Compound  Symmetry  System  Theory  Remark  Result
NaAgSe  P4/nmm, tetragonal  -  GGA-PBEsol  -  ΔH_f -0.60 eV per atom
NaCuIn2I8  P3m1, trigonal  1:1 superlattice  r2SCAN+D3(BJ)  -  magnetization M 0.00 Bohr magnetons per atom
Mg2CdAs2  P-4m2  -  GGA-PBE  -  ΔH_f -0.36 eV per atom
BiAsSe2Te  -  free-standing 2D crystal, two monolayers stacked with a 180° twist, tellurium above selenium  LDA  -  interlayer binding energy E_b of the two sheets 0.119 J/m²
Sn2Si3Ge3  Pm, monoclinic  1:1 superlattice  SevenNet-l3i5 (machine-learned potential)  -  Hill shear modulus 26.84 GPa; VRH-averaged elastic modulus E 70.43 GPa; largest normal-mode wavenumber at the simulation cell's Brillouin-zone center 422.8 cm⁻¹
RuNiGeSi  Pm, monoclinic  -  MACE-MPA-0 (machine-learned potential)  -  ΔH_f -0.42 eV per atom
Al2Ga2PAs2Sb  Amm2  1 + 1 superlattice  GGA-PBE  -  theoretical band gap 0.27 eV
CdZnTeSe  R3m, rhombohedral  -  Stillinger-Weber (force field)  -  cell volume per atom 28.1 A^3/atom
Bi2SSe2  -  free-standing 2D crystal, two monolayers stacked with a 180° twist, selenium above bismuth  HSE06+D3(BJ)  -  theoretical minimum direct energy gap 1.038 eV
TaSSe  -  free-standing 2D crystal  r²SCAN  doubtful: it includes the strain energy of another functional's geometry  ΔH_f -1.06 eV per atom
K4Ag2AsP  C2/m, monoclinic  2:2 superlattice  GGA-PBE  -  theoretical band gap 1.21 eV
CeYCu4Si2Ge2  P4mm  1 + 1 superlattice  LDA  -  DOS within ~0.4 eV of E_F 0.770 states/eV per atom; spin polarization P close to the Fermi level 29.33 %; maximum site-projected spin moment 0.368 Bohr magnetons
Sn2SiGe  P2/c  2 + 2 superlattice  GGA-PBE  -  theoretical band gap 0.00 eV
IrPtCo2Si4  Pm, monoclinic  1:1 superlattice  GGA-PBE  -  DOS within ~0.4 eV of E_F 0.347 states/eV per atom
TiWV2O8  P2, monoclinic  1:1 superlattice  SCAN  -  magnetization M 0.33 Bohr magnetons per atom
PbBr2  -  free-standing 2D crystal, 2L, parallel orientation, Br eclipsing Br  GGA-PBEsol  -  theoretical band gap 2.63 eV
AgIr  P4/mmm, tetragonal  1:1 superlattice  GGA-PBE  doubtful  DOS within ~0.4 eV of E_F 1.369 states/eV per atom
AlGaPAs  R3m, rhombohedral  -  GLLB-SC  -  average electron effective mass 0.14 mₑ
MoGeSi  I4mm, tetragonal  -  SevenNet-l3i5 (machine-learned potential)  -  elastic stiffness c44 100.3 GPa; largest normal-mode wavenumber at the simulation cell's Brillouin-zone center 402.4 cm⁻¹
MoTe2  -  free-standing 2D crystal, 2L, parallel orientation, Te eclipsing Te  LDA  -  ionization potential (IP) 5.07 eV
ScGaO3  P63/mmc, hexagonal  -  WC  -  cell volume per atom 11.2 A^3/atom
CdI2-type HfS2  -  -  PET-OMat-S+D3(BJ) (machine-learned potential)  -  cell volume per atom 21.5 A^3/atom
GdC  Fm-3m  -  PW91  doubtful  DOS within ~0.4 eV of E_F 0.931 states/eV per atom; spin polarization P close to the Fermi level -36.97 %
Mn2Fe2CoNi  P4mm  2 + 2 superlattice  GGA-PBEsol  -  mass per unit volume 8.398 g/cc; average nearest-neighbour interatomic distance 2.413 Å; unit cell dimension a 2.780 Å; c 17.36 Å; mean Co–neighbor distance (8 nearest neighbors) 2.419 Å; mean Ni–neighbor distance (8 nearest neighbors) 2.453 Å